Calculated properties

Calculations on I4KRb2Tl (space group P2/m) with PBEsol yield a G_VRH of 5.81 GPa, a Young's modulus E in the Hill approximation of 15.17 GPa, a Poisson's ratio (Hill) of 0.305, a speed of sound (longitudinal, polycrystalline) of 2.208 km/s and a polycrystalline transverse sound velocity of 1.171 km/s. Calculations on HfMoSn (space group I4mm) with PET-OMat-S (machine-learned potential) yield a G_VRH of 76.14 GPa, a Young's modulus E in the Hill approximation of 194.0 GPa, an elastic stiffness coefficient c11 of 218.4 GPa, an elastic stiffness coefficient c12 of 110.6 GPa, an elastic stiffness coefficient c13 of 96.03 GPa and an elastic stiffness coefficient c33 of 244.6 GPa. With PET-OMat-S+D3(BJ) (machine-learned potential), we obtain for Al5Ga2Sb7 (space group R3m) a G_VRH of 28.37 GPa, a Young's modulus E in the Hill approximation of 72.06 GPa, an elastic stiffness coefficient c11 of 95.77 GPa, an elastic stiffness coefficient c12 of 33.56 GPa, an elastic stiffness coefficient c13 of 27.22 GPa and an elastic stiffness coefficient c33 of 102.2 GPa. With MACE-MPA-0 (machine-learned potential), we obtain for Y2Cu3Ga (space group Cm) a G_VRH of 27.42 GPa, a Young's modulus E in the Hill approximation of 73.23 GPa, a Poisson's ratio (Hill) of 0.335, a speed of sound (longitudinal, polycrystalline) of 4.131 km/s, a polycrystalline transverse sound velocity of 2.056 km/s and a Debye temperature (elastic) of 258.8 K. Calculations on V3Cr (space group P4/mmm) with PET-OMat-S (machine-learned potential) yield a G_VRH of 17.78 GPa, a Young's modulus E in the Hill approximation of 51.68 GPa, an elastic stiffness coefficient c11 of 284.8 GPa, an elastic stiffness coefficient c12 of 136.9 GPa, an elastic stiffness coefficient c13 of 137.6 GPa and an elastic stiffness coefficient c33 of 268.6 GPa. With vdW-DF, we obtain for GaInSSe (space group P63mc) a G_VRH of 10.50 GPa, a Young's modulus E in the Hill approximation of 27.00 GPa, an elastic stiffness coefficient c11 of 60.03 GPa, an elastic stiffness coefficient c12 of 17.04 GPa and an elastic stiffness coefficient c13 of 8.13 GPa. With EAM (force field), we obtain for Al4Au4Ti3Zr (space group C2/m) (remark: doubtful: it relaxed to a cell whose proportions differ from the given one's by over 8%) a G_VRH of 17.72 GPa, a Young's modulus E in the Hill approximation of 49.84 GPa, a maximum zone-centre vibrational frequency of the computational cell of 248.1 cm-1, a Poisson's ratio (Hill) of 0.406, a speed of sound (longitudinal, polycrystalline) of 3.632 km/s and a polycrystalline transverse sound velocity of 1.444 km/s. Calculations on GaK2LuO4 (space group P2/m) with MACE-MPA-0+D3(BJ) (machine-learned potential) yield a G_VRH of 52.72 GPa, a Young's modulus E in the Hill approximation of 134.0 GPa, a Poisson's ratio (Hill) of 0.271, a speed of sound (longitudinal, polycrystalline) of 5.357 km/s, a polycrystalline transverse sound velocity of 3.004 km/s and a Debye temperature (elastic) of 415.5 K. With SevenNet-l3i5 (machine-learned potential), we obtain for CdPb2S3 (space group Immm) a G_VRH of 20.71 GPa, a Young's modulus E in the Hill approximation of 55.68 GPa, a Poisson's ratio (Hill) of 0.344, a speed of sound (longitudinal, polycrystalline) of 3.550 km/s, a polycrystalline transverse sound velocity of 1.731 km/s and a Debye temperature (elastic) of 198.2 K. With MEAM (force field), we obtain for MnFe2Ni (space group I4/mmm) a G_VRH of 47.48 GPa, a Young's modulus E in the Hill approximation of 129.4 GPa, an elastic stiffness coefficient c11 of 194.7 GPa, an elastic stiffness coefficient c12 of 146.2 GPa, an elastic stiffness coefficient c13 of 138.4 GPa and an elastic stiffness coefficient c33 of 182.5 GPa. Calculations on ScHfP2 (space group I41/amd) with PET-OMAD-S (machine-learned potential) yield a G_VRH of 71.34 GPa, a Young's modulus E in the Hill approximation of 180.6 GPa, an elastic stiffness coefficient c11 of 324.9 GPa, an elastic stiffness coefficient c12 of 32.87 GPa, an elastic stiffness coefficient c13 of 32.55 GPa and an elastic stiffness coefficient c33 of 311.8 GPa. Calculations on Sr3Sc2O5Te (space group P4/mmm) with N12 yield a G_VRH of 42.85 GPa, a Young's modulus E in the Hill approximation of 110.0 GPa, an elastic stiffness coefficient c11 of 173.5 GPa, an elastic stiffness coefficient c12 of 95.19 GPa and an elastic stiffness coefficient c13 of 44.63 GPa. Calculations on At2Hg (space group P42/nmc) with rVV10 yield a G_VRH of 5.49 GPa, a Young's modulus E in the Hill approximation of 14.97 GPa, an elastic stiffness coefficient c11 of 30.07 GPa, an elastic stiffness coefficient c12 of 9.91 GPa, an elastic stiffness coefficient c13 of 16.01 GPa and an elastic stiffness coefficient c33 of 20.44 GPa. Calculations on Ti3InGa2 (space group P4/mmm) with PET-OMAD-S (machine-learned potential) yield a G_VRH of 55.24 GPa, a Young's modulus E in the Hill approximation of 142.4 GPa, an elastic stiffness coefficient c11 of 180.2 GPa, an elastic stiffness coefficient c12 of 65.91 GPa, an elastic stiffness coefficient c13 of 89.85 GPa and an elastic stiffness coefficient c33 of 158.7 GPa. Calculations on AgAuHf8Ir2 (space group I4/mmm) with PET-MAD-S 1.6 (machine-learned potential) yield a G_VRH of 48.32 GPa, a Young's modulus E in the Hill approximation of 129.1 GPa, a maximum zone-centre vibrational frequency of the computational cell of 167.1 cm-1, an enthalpy of mixing ΔH_mix from the P4/mmm end members Hf4IrAu and Hf4IrAg of -2.725 meV/atom, a Poisson's ratio (Hill) of 0.336 and a speed of sound (longitudinal, polycrystalline) of 3.618 km/s. With PET-OMat-S (machine-learned potential), we obtain for GaNi2V (space group P4/mmm) a G_VRH of 73.74 GPa, a Young's modulus E in the Hill approximation of 193.8 GPa, an elastic stiffness coefficient c11 of 250.1 GPa, an elastic stiffness coefficient c12 of 117.2 GPa, an elastic stiffness coefficient c13 of 147.2 GPa and an elastic stiffness coefficient c33 of 240.9 GPa. Calculations on AsIn5NP3 (space group Imm2) with GFN1-xTB (tight binding) yield a G_VRH of 20.55 GPa, a Young's modulus E in the Hill approximation of 55.73 GPa, a Poisson's ratio (Hill) of 0.356, an empirically estimated Vickers hardness of 3.103 GPa, a speed of sound (longitudinal, polycrystalline) of 4.254 km/s and a polycrystalline transverse sound velocity of 2.012 km/s. Calculations on ordered In0.75Al0.25Bi (space group P-43m) with PBEsol yield a G_VRH of 14.72 GPa, a Young's modulus E in the Hill approximation of 39.02 GPa, an elastic stiffness coefficient c11 of 50.72 GPa, an elastic stiffness coefficient c12 of 30.60 GPa, an elastic stiffness coefficient c44 of 18.99 GPa and a Poisson's ratio (Hill) of 0.326. With MACE-MPA-0 (machine-learned potential), we obtain for BaCdPtSn2 (space group Imm2) a G_VRH of 18.87 GPa, a Young's modulus E in the Hill approximation of 50.01 GPa, a Poisson's ratio (Hill) of 0.326, a speed of sound (longitudinal, polycrystalline) of 2.982 km/s, a polycrystalline transverse sound velocity of 1.517 km/s and a Debye temperature (elastic) of 167.4 K. Calculations on AlF6Ir (space group R-3) with LDA yield a G_VRH of 43.98 GPa, a Young's modulus E in the Hill approximation of 108.6 GPa, a maximum zone-centre vibrational frequency of the computational cell of 676.8 cm-1, an enthalpy of mixing ΔH_mix from the R-3c end members IrF3 and AlF3 of 49.08 meV/atom, a polycrystalline transverse sound velocity of 2.578 km/s and a Debye temperature (elastic) of 389.1 K. Calculations on PdSiZr (space group P-62m) with MACE-MPA-0 (machine-learned potential) yield a G_VRH of 78.08 GPa, a Young's modulus E in the Hill approximation of 200.0 GPa, an elastic stiffness coefficient c11 of 223.9 GPa, an elastic stiffness coefficient c12 of 95.41 GPa, an elastic stiffness coefficient c13 of 124.8 GPa and an elastic stiffness coefficient c33 of 237.4 GPa. With PET-OMAD-S (machine-learned potential), we obtain for aluminum selenide (space group Imm2) a G_VRH of 22.14 GPa, a Young's modulus E in the Hill approximation of 52.88 GPa, a Poisson's ratio (Hill) of 0.194, a speed of sound (longitudinal, polycrystalline) of 3.848 km/s, a polycrystalline transverse sound velocity of 2.371 km/s and a Debye temperature (elastic) of 268.0 K. Calculations on Ir3VY2 (space group R-3m) with PET-OMat-S (machine-learned potential) yield a G_VRH of 73.26 GPa, a Young's modulus E in the Hill approximation of 191.8 GPa, an elastic stiffness coefficient c11 of 288.3 GPa, an elastic stiffness coefficient c12 of 89.78 GPa, an elastic stiffness coefficient c13 of 118.3 GPa and an elastic stiffness coefficient c33 of 281.9 GPa. Calculations on ordered Hf0.25Zr0.75Ge (space group Cm) with PET-OMAD-S (machine-learned potential) yield a G_VRH of 67.93 GPa, a Young's modulus E in the Hill approximation of 172.3 GPa, a maximum zone-centre vibrational frequency of the computational cell of 252.1 cm-1, an enthalpy of mixing ΔH_mix from the Cmcm end members ZrGe and HfGe of -0.725 meV/atom, a Poisson's ratio (Hill) of 0.268 and a speed of sound (longitudinal, polycrystalline) of 5.033 km/s. Calculations on ScAl4Sb5 (space group I-4) with SevenNet-l3i5 (machine-learned potential) yield a G_VRH of 9.70 GPa, a Young's modulus E in the Hill approximation of 27.06 GPa, an elastic stiffness coefficient c11 of 51.32 GPa, an elastic stiffness coefficient c12 of 36.29 GPa, an elastic stiffness coefficient c13 of 39.30 GPa and an elastic stiffness coefficient c33 of 55.57 GPa. With PET-MAD-S 1.6 (machine-learned potential), we obtain for HgMg2Se4Zn (space group P-4m2) a G_VRH of 18.59 GPa, a Young's modulus E in the Hill approximation of 49.59 GPa, an elastic stiffness coefficient c11 of 79.02 GPa, an elastic stiffness coefficient c12 of 26.97 GPa, an elastic stiffness coefficient c13 of 43.00 GPa and an elastic stiffness coefficient c33 of 63.65 GPa. Calculations on Fr3AtI2Br3Cl3 (space group Cm) with PET-MAD-S 1.6 (machine-learned potential) yield a G_VRH of 9.36 GPa, a Young's modulus E in the Hill approximation of 23.56 GPa, a maximum zone-centre vibrational frequency of the computational cell of 214.5 cm-1, an enthalpy of mixing ΔH_mix from the R3m end members FrIBrCl and FrAtBrCl of -0.119 meV/atom, a Poisson's ratio (Hill) of 0.259 and a speed of sound (longitudinal, polycrystalline) of 2.326 km/s. With GFN1-xTB (tight binding), we obtain for AlAs2Ga2P (space group I-4m2) a G_VRH of 31.78 GPa, a Young's modulus E in the Hill approximation of 81.71 GPa, an elastic stiffness coefficient c11 of 112.2 GPa, an elastic stiffness coefficient c12 of 29.67 GPa, an elastic stiffness coefficient c13 of 48.83 GPa and an elastic stiffness coefficient c33 of 92.17 GPa. Calculations on Cd2N4PTl (space group Pmn21) with PBEsol yield a G_VRH of 54.40 GPa, a Young's modulus E in the Hill approximation of 144.3 GPa, a Poisson's ratio (Hill) of 0.326, a speed of sound (longitudinal, polycrystalline) of 5.191 km/s, a polycrystalline transverse sound velocity of 2.637 km/s and a Debye temperature (elastic) of 367.8 K. Calculations on calcium metatantalate (space group C2/m) with PET-OMAD-S (machine-learned potential) yield a G_VRH of 51.71 GPa, a Young's modulus E in the Hill approximation of 132.6 GPa, a Poisson's ratio (Hill) of 0.282, a speed of sound (longitudinal, polycrystalline) of 5.034 km/s, a polycrystalline transverse sound velocity of 2.774 km/s and a Debye temperature (elastic) of 384.9 K. Calculations on In4P2AsSb (space group P3m1) with PBEsol yield a G_VRH of 24.70 GPa, a Young's modulus E in the Hill approximation of 64.56 GPa, an elastic stiffness coefficient c11 of 89.76 GPa, an elastic stiffness coefficient c12 of 43.01 GPa, an elastic stiffness coefficient c13 of 31.58 GPa and an elastic stiffness coefficient c33 of 109.4 GPa. With PET-OMAD-S (machine-learned potential), we obtain for CsKS (space group R-3m) a G_VRH of 7.34 GPa, a Young's modulus E in the Hill approximation of 19.26 GPa, an elastic stiffness coefficient c11 of 25.58 GPa, an elastic stiffness coefficient c12 of 12.27 GPa, an elastic stiffness coefficient c13 of 13.45 GPa and an elastic stiffness coefficient c33 of 24.68 GPa.